DFT results

At the HSE06+D3 level, a free-standing 2D crystal of rhombohedral InS (space group R-3m) (N = 3 layers) shows a mean distance to the nearest neighbour of 2.518 Å, a height between the outermost atoms of 21.80 Å and a mean spacing of the layers of 8.349 Å.

At the HSE06+D3 level, a free-standing 2D crystal of monoclinic ordered PtS0.75Se1.25 (space group Cm) (layer number N = 1) shows a mean distance to the nearest neighbour of 2.428 Å, a height between the outermost atoms of 2.763 Å, a lattice constant a of 3.613 Å and a lattice constant b of 12.51 Å.

At the r2SCAN meta-GGA level, the (010) surface of RuAl2 (space group Fddd) (6.0 Å film) shows a mean distance to the nearest neighbour of 2.555 Å, a distance between the film's outermost nuclei of 5.103 Å and a shortest distance between two atoms of 2.548 Å.

At the r2SCAN meta-GGA level, the (001) surface of Ti6C2O (space group P42/mnm) (18.3 Å film) shows a mean distance to the nearest neighbour of 2.065 Å, a distance between the film's outermost nuclei of 16.90 Å and a shortest distance between two atoms of 1.935 Å.

At the r2SCAN meta-GGA level, the tetragonal Ru5CrSi4 (110) surface (space group P4/mmm) (8.2 Å thick) (remark: not the ground state) shows a mean distance to the nearest neighbour of 2.463 Å, a distance between the film's outermost nuclei of 6.298 Å and a shortest distance between two atoms of 2.378 Å.

According to r2SCAN meta-GGA, the trigonal PdPt2LaSi2 (11-20) surface (space group P-3m1) (10.5 Å thick) has a mean distance to the nearest neighbour of 2.567 Å, a distance between the film's outermost nuclei of 8.496 Å and a shortest distance between two atoms of 2.370 Å.

At the r2SCAN meta-GGA level, the trigonal Cr2YO6 (10-11) surface (space group P-31m) (12.7 Å thick) shows a mean distance to the nearest neighbour of 1.813 Å, a distance between the film's outermost nuclei of 11.88 Å and a shortest distance between two atoms of 1.628 Å.

At the GGA-PBEsol level, a slab model of the (11-20) surface of LaSr2Te3 (≈9-Å-thick layer, film plane {110} in the underlying cubic frame, outermost Sr exchanged for Ba) shows a mean distance to the nearest neighbour of 3.191 Å, a height between the outermost atoms of 7.360 Å and a distance from a replaced site to the nearest atom of the rest of the film of 3.290 Å.